Computed values

1. bare (100) face of TiN, full inhibitor layer of butyl(dimethylamino)dimethylsilane (bound by SiMe2(nBu)(NMe2) → SiC8H20N* + ½ H2), supercell area 1.78 nm², surface density 1.7 molecules per nm²: r2SCAN+rVV10 (remark: this layer may not form) mean length of the C-Ti bonds to the surface 2.22 Å, mean length of the N-Ti bonds to the surface 2.45 Å, mean Bader charge of a molecule's largest adsorbed fragment -0.63 e, change in the cell's dipole moment from the uninhibited surface (positive if its positive end points outward) 0.12 e Å